{"formula": "OH- and H-passivated Si(100)-2×1 (one of each per dimer, OH lining one side of the row and H the other)", "case": "Cl atom (bonded to Si of the surface) of reacted PCl3 (split into Cl2P (on Si) and Cl (on Si)), coverage 0.85 per nm²", "xc": "PBEsol ΔSCF on r2SCAN+rVV10 geometries", "remark": "its lab check passed, but had no case like this; the surface is metastable, as it has a lower form; other products may be lower", "Cl 2p3/2 binding energy (referenced to the vacuum level of the adsorbate-free surface, calibrated to one measured line) [eV]": 203.83}